Within r2SCAN+rVV10 shifted to the HSE06 gap, B$_{3}$N$_{3}$H$_{3}$Br$_{3}$ (space group No. 62) is found to have a refractive index in the long-wavelength limit of 1.72, an ε$_{∞}$ of 2.96, a refractive index n (λ = 589 nm) of 1.75, a long-wavelength birefringence of 0.137, a Δn(589 nm) of 0.146 and an Abbe value of 40.

CuSb$_{2}$Xe$_{4}$F$_{20}$ (space group No. 82) was studied in r2SCAN+rVV10 shifted to the HSE06 gap, where its refractive index in the long-wavelength limit equals 1.52, its ε$_{∞}$ equals 2.32, its refractive index n (λ = 589 nm) equals 1.54, its long-wavelength birefringence equals 0.009, its Δn(589 nm) equals 0.011 and its Abbe value equals 56.

α-Sr2CrO4 (space group I4/mmm) was studied in r2SCAN+U shifted to the HSE06 gap, where its refractive index in the long-wavelength limit equals 2.14, its ε$_{∞}$ equals 4.60, its refractive index n (λ = 589 nm) equals 2.26, its long-wavelength birefringence equals 0.075, its Δn(589 nm) equals 0.080 and its absorption threshold for vertical transitions at α = 1 μm⁻¹ equals 2.53 eV.

As measured, ZnO (P63mc) has a refractive index of 2.029 (at 589 nm) and an electronic permittivity of 3.72. Within r2SCAN shifted to the HSE06 gap, SOD-zinc monoxide is found to have a refractive index in the long-wavelength limit of 1.80, an ε$_{∞}$ of 3.25, a refractive index n (λ = 589 nm) of 1.89, an absorption threshold for vertical transitions at α = 1 μm⁻¹ of 2.70 eV, a theoretical E$_{onset}$ − E$_{g}$ of 0.00 eV and an absorption threshold for vertical transitions at α = 10 μm⁻¹ of 3.47 eV.

C8H16LiNO (space group P-1) was studied in r2SCAN+rVV10 shifted to the HSE06 gap, where its refractive index in the long-wavelength limit equals 1.63, its ε$_{∞}$ equals 2.65, its refractive index n (λ = 589 nm) equals 1.66, its long-wavelength birefringence equals 0.157, its Δn(589 nm) equals 0.196 and its Abbe value equals 25.

Within r2SCAN shifted to the HSE06 gap, Am(BH$_{4}$)$_{2}$ (space group No. 43) is found to have a refractive index in the long-wavelength limit of 1.93, an ε$_{∞}$ of 3.73, a refractive index n (λ = 589 nm) of 2.25, a long-wavelength birefringence of 0.070, a Δn(589 nm) of 0.156 and an absorption threshold for vertical transitions at α = 1 μm⁻¹ of 2.09 eV.

Within r2SCAN+rVV10 shifted to the HSE06 gap, C$_{14}$H$_{9}$Cl$_{2}$NO (space group No. 4) is found to have a refractive index in the long-wavelength limit of 1.82, an ε$_{∞}$ of 3.30, a refractive index n (λ = 589 nm) of 1.87, a long-wavelength birefringence of 0.156, a Δn(589 nm) of 0.173 and an Abbe value of 22.

Within r2SCAN+rVV10 shifted to the HSE06 gap, C10S2Cl6 (space group Pc) is found to have a refractive index in the long-wavelength limit of 2.10, an ε$_{∞}$ of 4.41, a refractive index n (λ = 589 nm) of 2.29, a long-wavelength birefringence of 0.526, a Δn(589 nm) of 0.685 and an absorption threshold for vertical transitions at α = 1 μm⁻¹ of 2.73 eV.

Li$_{4}$HoEr$_{3}$S$_{8}$ (space group No. 166) was studied in r2SCAN shifted to the HSE06 gap, where its refractive index in the long-wavelength limit equals 2.32, its ε$_{∞}$ equals 5.40, its refractive index n (λ = 589 nm) equals 2.44, its long-wavelength birefringence equals 0.095, its Δn(589 nm) equals 0.118 and its Abbe value equals 16.

Within r2SCAN shifted to the HSE06 gap, AlIrF$_{6}$ (space group No. 148) is found to have a refractive index in the long-wavelength limit of 1.59, an ε$_{∞}$ of 2.53, a refractive index n (λ = 589 nm) of 1.60, a long-wavelength birefringence of 0.008, a Δn(589 nm) of 0.010 and an Abbe value of 63.

Experimentally, K2ThF6 (phase not stated) has a refractive index of 1.488 (at 589 nm, middle principal value). Within r2SCAN shifted to the HSE06 gap, K2ThF6 (space group P-62m) is found to have a refractive index in the long-wavelength limit of 1.50, an ε$_{∞}$ of 2.24, a refractive index n (λ = 589 nm) of 1.50, a long-wavelength birefringence of 0.003, a Δn(589 nm) of 0.003 and an Abbe value of 97.

Within r2SCAN shifted to the HSE06 gap, Y$_{3}$Mg$_{2}$TiS$_{8}$ (space group No. 166) is found to have a refractive index in the long-wavelength limit of 2.23, an ε$_{∞}$ of 4.97, a refractive index n (λ = 589 nm) of 2.41, a long-wavelength birefringence of 0.059, a Δn(589 nm) of 0.159 and an absorption threshold for vertical transitions at α = 1 μm⁻¹ of 2.36 eV.